Calculated properties

crystal & case & theory & remark & defect density threshold for 10% suppression of κ$_{ph}$ at T = 300 K [cm⁻³] & defect density threshold for 50% suppression of κ$_{ph}$ at T = 300 K [cm⁻³] \\
\hline
β-Si$_{3}$N$_{4}$ & Ir$_\text{Si}$, charge state +1, free-carrier scattering neglected, directionally averaged & HSE06 (partly with r²SCAN force constants) + T-matrix and Boltzmann transport & the same calculation in r2SCAN missed its lab check on dopants that give free carriers; the defect's scattering is probably a little low; this method makes the pure crystal's conductivity far too high; a defect's relative effect may be much too large & 1.3e+18 & 2.3e+19 \\